Calculated properties

Q: What does rev-vdW-DF2 give for Si2H6 adsorbed on Si-terminated PtSi(011) (axes b < a < c) precovered with 3.8 CH3 per nm² (surface cell area 1.58 nm²)?
A: The net atoms-in-molecules (AIM) charge of the adsorbate is -0.04 e, the change in surface work function after adsorption is 0.06 eV and the highest harmonic vibrational frequency of the adsorbate is 2158 cm-1.

Q: What does r2SCAN molecular dynamics give for the recoil ejection of GeH from the surface of (100)-oriented Si0.5Ge0.5 (2×1 surface reconstruction, termination of 1 H/dimer atom) (kick 50° from the outward normal at a random open azimuth to the group GeH as a whole, which has 2 Ge-Ge and 1 Ge-Si bonds to the surface and whose Ge lies 1.45 Å below the highest atom, 1.22 nm² cell at 0 K, one trajectory after a recoil of 9.039 eV)?
A: The change in potential energy ΔU at t = 18.22 fs is 1.87 eV, the change in potential energy ΔU at t = 35.04 fs is 3.73 eV, the change in potential energy ΔU at t = 57.9 fs is 4.51 eV, the change in potential energy ΔU at t = 86.99 fs is 5.77 eV, the change in potential energy ΔU at t = 119.75 fs is 5.93 eV and the change in potential energy ΔU at t = 160.01 fs is 5.87 eV.

Task: estimate the PBEsol on HSE06 geometries result for the Ca–Ti complex (Ca_{Zr}–Ti_{Zr}) in monoclinic zirconia (-1 charge state, S = 1/2, symmetry close to C1) (remark: this charge is never the stable one).
Answer: sum of Ca atomic spin populations 0.01 electrons, sum of O atomic spin populations 1.02 electrons, sum of Ti atomic spin populations -0.01 electrons and sum of Zr atomic spin populations -0.01 electrons

Q: What does r2SCAN with HSE06 band edges give for Rh on Zr's site in HfZrO4 (space group P-1) (an ordered alloy) (remark: such peaks were too low in GaN)?
A: The peak emission energy Eem for electron capture at charge 0 (if radiative) is 2.64 eV.

Q: What does HSE06 on r2SCAN+rVV10 geometries give for HfO2, tetragonal, S.G. P42/nmc, 12.5% of cation sites occupied by Ti (polar-phase (001) in-plane lattice, ε∥ = +2%, this phase in its lowest-energy epitaxial orientation, single quasirandom Hf28Ti4O64 supercell) (remark: not checked against measurements; the tetragonal cell is distorted, and is tetragonal only on average)?
A: The calculated energy band gap (counting any defect levels) is 5.02 eV.

Q: What does PBE0-D3(BJ)/SMD//B3LYP-D4 give for the aqueous cleavage of the Ge-Si bond of Ge(OH)2-Si on an edge of a ten-atom cage cut from silicon and capped with H, as on a (100) face, with Si elsewhere (a cluster model of SiGe) by F⁻ (extra explicit waters: 3, etchant: 1 M, mechanism: associative) (remark: this method missed its lab check)?
A: The ΔGRC relative to isolated reactants (T = 25 °C) is 18.6 kJ/mol, the activation free energy from the separated reactants to the first transition state (Ge–F bond formation) at 25 °C is 55.8 kJ/mol, the Gibbs free energy of the first intermediate (adduct) relative to the separated reactants at 25 °C is 43.2 kJ/mol, the ΔG of the second intermediate vs. separated reactants (bond broken, new group bound to the center, 25 °C) is 98.5 kJ/mol, the ΔG(TS3, H transfer) vs. separated reactants at 25 °C is 115.9 kJ/mol and the Gibbs free energy of the product complex relative to the separated reactants at 25 °C is 60.1 kJ/mol.

Q: What does DFT (r2SCAN) give for an In atom (neighbours O at 2.02, 2.11, 2.16 and 2.30 Å; H at 2.37 Å; nearest metal Zn at 2.80 Å; 2.32 Å from the defect) at an O vacancy holding one H (charge 0; as H on metal; the missing O was bonded to 3 In; nearest metals In at 2.2 Å, In at 2.3 Å, In at 2.4 Å, Zn at 3.2 Å and In at 3.7 Å) in a-InGaZnO4 (low density, 4.75 g/cc) (remark: a learned potential made the glass; it may ionize in a larger cell; this form is never the stable one in HSE06)?
A: The s contribution to the local spin moment in the PAW sphere is 0.015 electrons, the p contribution to the atom's net spin in its projector augmented-wave (PAW) sphere is 0.021 electrons and the atomic d spin population ρd within the PAW radius is 0.016 electrons.

Task: estimate the binary-encounter-Bethe (BEB) theory on G0W0 levels//ωB97X-D3(BJ) result for gaseous N2F2 (name: difluorodiazene) (remark: not checked against measurements).
Answer: position of the maximum in the electron ionisation cross-section 112 eV

Task: estimate the r2SCAN+rVV10//rev-vdW-DF2 result for SiH3Cl* dissociation to SiH3* + Cl* on the (10-12) face of Si-terminated NbSi2 carrying 7.8 CH3 per nm² (surface cell area 1.53 nm²) (remark: the same calculation in rev-vdW-DF2 missed its lab check on clean surfaces' barriers; the barrier may be too high, as the path starts above the reactants' lowest state; the surface itself rearranges; the layer rearranges into a higher form than its reference, and a lower one may exist; may include a further rebuilding of the surface; the barrier may be too low, as DFT didn't follow the whole path).
Answer: apparent activation barrier, referenced to the gas-phase reactant 0.49 eV and TS energy shift, covered minus clean surface, gas-referenced 1.29 eV

Task: estimate the HSE06 on r2SCAN geometries result for a Zn atom (bonded to 4 O; to 5 O without the defect; 2.32 Å from the defect) at an O vacancy (charge 0; the missing O was bonded to 1 Ga and 3 Zn; nearest metals Zn at 1.6 Å, Ga at 1.7 Å, Zn at 2.3 Å, Zn at 2.5 Å and In at 3.2 Å) in amorphous indium gallium zinc oxide with an atomic ratio of In:Ga:Zn = 3:2:1 (remark: such values missed their lab check; a learned potential made the glass).
Answer: ⁶⁷Zn quadrupole coupling C_Q (eQV_zz/h) 32.4 MHz

Task: estimate the DFT (r2SCAN) result for a suspended (100)-oriented film, 1.75 nm in thickness, of CoSi (cobalt monosilicide) (space group P213, No. 198) (film of 32 atomic layers, two mixed Co/Si surfaces cut 0.87 Å above the underlying Co/Si layer, top surface covered with an ordered fluorine adlayer of 5.2 atoms nm⁻²) (remark: this method missed its lab check on elements' work functions; magnetic here, unlike the bulk, perhaps spuriously).
Answer: (Φ_top + Φ_bottom)/2 5.26 eV

Q: What does DFT (PBEsol) give for the band of the Si-O stretch of OH bonded to Si (mixed with the motion of the slab's own bonds; 3 modes per cell) at the reacting site after the step Mo(CO)6 → Mo(CO)5* + CO on α-cristobalite SiO2(101) surface with 4.9 single silanol groups per nm² (cell area 1.6 nm²) (remark: not checked against measurements; the product may have lower forms)?
A: The infrared intensity per cell for polarization perpendicular to the surface is 150 km/mol.